Computed values

With HSE06-D3(BJ)//r²SCAN+rVV10, we obtain for the reaction H* + H* → H2(g) (recombinative desorption) at neighbouring atoms of two dimers in one row (Ge-H and Ge-H) on otherwise clean germanium(001)-2×1 with one phosphorus atom bonded to the first atom as its dimer partner (surface supercell of 2.56 nm²) (remark: not checked against measurements; its electronic state is in doubt) a reaction energy including product desorption of 1.41 eV and an energy of desorption of the gaseous product of 0.04 eV.
Calculations on the reaction CoCp(CO)2 → Co(C5H5)(CO)* + CO* (CoCp(CO)2 = dicarbonyl(cyclopentadienyl)cobalt) at a full inhibitor layer of bis(dimethylamino)dimethylsilane (bound by SiMe2(NMe2)2 → SiC6H17N2* + ½ H2; 1.9 per nm²), less one molecule per cell, on bare ruthenium(0001) (supercell area of 1.57 nm²) with optB88-vdW//r²SCAN+rVV10 (remark: not checked against measurements) yield a reaction energy from the separated reactants to the adsorbed products of -3.40 eV.
With rev-vdW-DF2//r²SCAN+rVV10, we obtain for the etch step F2(g) → F (on a further Ge) + F (on the site's own Ge), with none of the surface's bonds parted (the first reaction of F2 near the Ge-Ge back bond of (*Ge)2GeF2; once the site has reacted with 1 HF) on H-Ge(100) surface (2×1, 1 H on each dimer atom) (in-plane cell area of 1.28 nm²) (remark: not checked against measurements) a ΔE (separated reactants → product) of -4.63 eV.
Calculations on the decomposition of adsorbed Ta(NH2)F3 to adsorbed Ta(NH)F3 and adsorbed H on the nitrogen-terminated (10-11) face of ε-TaN with rev-vdW-DF2 (remark: this method puts whole depositions too far uphill) yield an energy change of the surface reaction, each species adsorbed on its own of -1.11 eV.
With optB88-vdW//rev-vdW-DF2, we obtain for the loss of one H atom from adsorbed CH3C(CH)OH to the Mo(110) surface, leaving CH3C(CH)O* and H* (remark: not checked against measurements) an energy change of the surface reaction, each species adsorbed on its own of -1.03 eV.
With r²SCAN+rVV10//rev-vdW-DF2, we obtain for the reaction AlHF* → AlH* + F* on Al-terminated γ-TiAl(110) (remark: this method puts whole depositions too far uphill; the slab's lower magnetic state isn't used) an energy change of the surface reaction, each species adsorbed on its own of 0.33 eV.
With optB88-vdW//rev-vdW-DF2, we obtain for the reaction SiI* + H* → HI* + Si* on Si-terminated Mo3Si(110) (remark: not checked against measurements) an energy change of the surface reaction, each species adsorbed on its own of 0.60 eV.
Calculations on the reaction SiH3Cl(g) → SiH2Cl* + H* (dissociative adsorption) at facing atoms of two dimer rows (bare Si and bare Si) on bare Si(001)-2×1 (simulation cell of area 2.36 nm²) with HSE06-D3(BJ)//r²SCAN+rVV10 (remark: not checked against measurements; its electronic state is in doubt) yield a product energy relative to the isolated reactants of -1.90 eV.
With r²SCAN+rVV10, we obtain for the etch step Cl2(g) → Cl (on 1 Ir) + Cl (on 3 Ir) (Cl2 breaking its Cl-Cl bond) on adsorbate-free Ir(111) (cell area 1.02 nm²) (remark: not checked against measurements) a ΔE_rxn (separated reactants → product) of -3.67 eV.
Calculations on ligand dissociation Ni(CH3N(CH2)CH2CH2N(CH3)CH3)* → Ni* + CH3N(CH2)CH2CH2N(CH3)CH3* on the mixed Al/Ni-terminated (110) face of NiAl with RPBE//rev-vdW-DF2 (remark: this method puts whole depositions too far uphill) yield an energy change of the surface reaction, each species adsorbed on its own of 0.77 eV.
With optB88-vdW//r²SCAN+rVV10, we obtain for the reaction SiMe3Cl → C3H8ClSi* + H* (by C-H scission, with the H going to the surface's N; SiMe3Cl = chlorotrimethylsilane) on clean TiN(100) (supercell area of 1.16 nm²) (remark: not checked against measurements; its electronic state is in doubt) a reaction energy from the separated reactants to the adsorbed products of 0.14 eV.
With rev-vdW-DF2, we obtain for the formation of iPr-amd* and SiH2* from SiH2N(C(CH3)(NCH(CH3)2))(CH(CH3)2)* on the (0001) surface of cobalt (iPr-amd: N,N'-diisopropylacetamidinate) (remark: not checked against measurements) an energy change of the surface reaction, each species adsorbed on its own of -0.07 eV.
With optB88-vdW//r²SCAN+rVV10, we obtain for the reaction Hf(NMe2)4 → HfC8H24N4(H)* (in which the surface's O-H bond parts, with what it took from the surface in brackets; Hf(NMe2)4 = tetrakis(dimethylamido)hafnium) at a full inhibitor layer of hexamethyldisilazane (bound by SiMe3(NHSiMe3) + H* → SiC3H9* + SiC3H11N; 2.5 per nm²) on amorphous HfO2 surface with an OH density of 6.7 nm⁻² (supercell area of 1.19 nm²) (remark: not checked against measurements; a product has no bond to the surface, and might desorb; one patch of a glass that a learned potential made) a reaction energy from the separated reactants to the adsorbed products of -1.02 eV.
With rev-vdW-DF2, we obtain for the decomposition of adsorbed SiIN(C(CH3)(NCH3))(CH3) to adsorbed N,N'-dimethylacetamidinate and adsorbed SiI over Si-terminated CoSi2(111) (Me-amd: N,N'-dimethylacetamidinate) (remark: not checked against measurements) an energy change of the surface reaction, each species adsorbed on its own of 0.20 eV.
With HSE06-D3(BJ)//r²SCAN+rVV10, we obtain for the reaction SiMe2(tBu)(NMe2) → SiMe2(tBu)* + NMe2* (SiMe2(tBu)(NMe2) = (tert-butyl)(dimethylamino)dimethylsilane) on amorphous Al2O3 surface with an OH density of 7.2 nm⁻² (supercell area of 1.11 nm²) (remark: not checked against measurements; one patch of a glass that a learned potential made; other bonds change too; the slab has a lower form) a reaction energy from the separated reactants to the adsorbed products of -1.07 eV.
Calculations on decomposition of adsorbed CC(O)CHCO to adsorbed CHC(C)O and adsorbed CO on the Rh(211) surface with rev-vdW-DF2 (remark: not checked against measurements) yield an energy change of the surface reaction, each species adsorbed on its own of -0.79 eV.
Calculations on Br loss from TiBr3* to give TiBr2* and Br* on the Si-terminated (210) facet of TiSi (axis convention b < c < a) with r²SCAN+rVV10//rev-vdW-DF2 (remark: this method puts whole depositions too far uphill) yield an energy change of the surface reaction, each species adsorbed on its own of 0.52 eV.
With rev-vdW-DF2//r²SCAN+rVV10, we obtain for the reaction CoCp(CO)2 → Co(C5H5)(CO)* + CO (CoCp(CO)2 = dicarbonyl(cyclopentadienyl)cobalt) on SiOCH model surface of methylated a-SiO2 (2.8 Si-CH3/nm², 1.4 OH/nm²) (supercell area of 1.45 nm²) (remark: not checked against measurements; one patch of a glass that a learned potential made; the slab may have a lower form) a reaction energy from the separated reactants to the adsorbed products of 1.29 eV, a reaction energy from the separated reactants to the separated products of 1.72 eV and an energy required to desorb the gaseous product of 0.44 eV.
Calculations on the reaction N-H* + SiMe2(nBu)(NMe2) → N-SiMe2(nBu)* + HNMe2 (SiMe2(nBu)(NMe2) = butyl(dimethylamino)dimethylsilane) on amorphous Si3N4 with 4.3 NH2 and 4.3 NH per 100 Å² of surface (supercell area of 2.33 nm²) with ωB97M-V//r²SCAN+rVV10 (remark: not checked against measurements; its edge-sharing tetrahedra may be unusually reactive; one patch of a glass that a learned potential made; the slab has a lower form) yield a reaction energy from the separated reactants to the adsorbed products of -1.13 eV, a reaction energy from the separated reactants to the separated products of -0.67 eV and an energy required to desorb the gaseous product of 0.46 eV.
With r²SCAN+rVV10//rev-vdW-DF2, we obtain for the surface step NiCl2* + H* → NiCl* + HCl* on the Ni/Si-terminated (111) face of NiSi (remark: this method puts whole depositions too far uphill) an energy change of the surface reaction, each species adsorbed on its own of 1.37 eV.
With r²SCAN+rVV10, we obtain for the reaction Cl* + H* → HCl(g) (recombinative desorption) at a threefold atom at the trench's edge and the dimer atom that it bears (Ga-Cl and As-H) on otherwise clean GaAs(001)-β2(2×4) (2.55 nm² cell) (remark: not checked against measurements) a reaction energy including product desorption of 1.43 eV, a ΔEr to the adsorbed product state, prior to desorption of 1.10 eV and an energy of desorption of the gaseous product of 0.33 eV.
Calculations on the reaction MoOCl4* + Si* → MoOCl3* + SiCl* on Mo/Si-terminated tetragonal MoSi2(110) with RPBE//rev-vdW-DF2 (remark: this method puts whole depositions too far uphill) yield an energy change of the surface reaction, each species adsorbed on its own of -0.52 eV.
Calculations on the reaction of adsorbed Ta(CH3O)2 with adsorbed H to form adsorbed Ta(CH3O) and adsorbed CH3OH on the Al-terminated (110) facet of Al3Ta with RPBE//rev-vdW-DF2 (remark: this method puts whole depositions too far uphill) yield an energy change of the surface reaction, each species adsorbed on its own of 0.66 eV.
Calculations on Al(N(CH3)3)* → Al* + N(CH3)3* on Al/Sc-terminated Al3Sc(111) with RPBE//rev-vdW-DF2 (remark: this method puts whole depositions too far uphill) yield an energy change of the surface reaction, each species adsorbed on its own of 0.20 eV.
Calculations on the elementary step SiIN(CH3)2* + * → N(CH3)2* + SiI* on Si-terminated TiSi2(111) in the C54 phase with optB88-vdW//rev-vdW-DF2 (remark: not checked against measurements) yield an energy change of the surface reaction, each species adsorbed on its own of 0.21 eV.
With r²SCAN+rVV10, we obtain for the reaction Si2Cl6 → Si(SiCl3)Cl2* + Cl* at a full inhibitor layer of butanethiol (bound by BuSH → C4H9* + S* + ½ H2; 2.7 per nm²) on bare tungsten(110) (supercell area of 1.48 nm²) (remark: not checked against measurements) a reaction energy from the separated reactants to the adsorbed products of -0.09 eV.
With optB88-vdW//r²SCAN+rVV10, we obtain for the reaction RuCp2 → C10H9Ru* + H* (by C-H scission; RuCp2 = bis(cyclopentadienyl)ruthenium) at a full inhibitor layer of 3-hexyne (bound by hexyne → C6H9* + ½ H2; 2.7 per nm²), less one molecule per cell, on bare copper(111) (supercell area of 1.48 nm²) (remark: not checked against measurements; the inhibitors move aside, over an unknown barrier) a reaction energy from the separated reactants to the adsorbed products of -0.27 eV.
With ωB97M-V//r²SCAN+rVV10, we obtain for the reaction O-H* + TiCl4 → O-TiCl3* + HCl at a full inhibitor layer of butanethiol (bound by BuSH + OH* → C4H9S* + H2O; 2.7 per nm²) on amorphous TiO2 surface with an OH density of 4.1 nm⁻² (supercell area of 1.46 nm²) (remark: not checked against measurements; one patch of a glass that a learned potential made; the separated products may be too high) a reaction energy from the separated reactants to the separated products of -0.65 eV.
Calculations on the reaction Ni(EtCp)2* → Ni(EtCp)* + (EtCp)* on Ni-terminated δ-Ni2Si(100) (axes b < a < c) with r²SCAN+rVV10//rev-vdW-DF2 (remark: this method puts whole depositions too far uphill) yield an energy change of the surface reaction, each species adsorbed on its own of -2.76 eV.
With r²SCAN+rVV10, we obtain for the reaction Zr-O + H2O → Zr-OH + H-O of one molecule with one Zr-O bond in amorphous ZrSiO4 network (for one representative 2.12 Å Zr–O bond, attacked Zr coordinated by 7 O, leaving O by 3 Zr, at 109° and 132° to the breaking bond) (remark: this method missed its lab check on reaction energies; a learned potential made the glass; other bonds change too; the search is unsure in glasses with a metal; the attacked bond doesn't fully break; includes a lasting rearrangement of the glass) an overall reaction energy from the free gas molecule and guest-free glass to the product (negative if downhill) of 0.08 eV.
Calculations on the reaction Si-H + H2O → Si-OH + H2 of one molecule with one Si-H bond in hydrogenated amorphous silicon nitride (SiN:H) with 20% H (modelled as Si44N62H26) (lowest found in a search over such bonds) with rev-vdW-DF2 on r²SCAN+rVV10 geometries (remark: the same calculation in r2SCAN+rVV10 missed its lab check on reaction energies; the glass is a bond-switching model) yield a final-state energy relative to the free reactant molecule and pristine glass (by-product in the gas phase, negative if exoergic) of -1.35 eV.
With optB88-vdW//rev-vdW-DF2, we obtain for Br atom transfer from adsorbed SiBr3N(CH3)2 to the Si-terminated (112) surface of tetragonal WSi2, leaving SiBr2N(CH3)2* (remark: not checked against measurements) an energy change of the surface reaction, each species adsorbed on its own of -1.56 eV.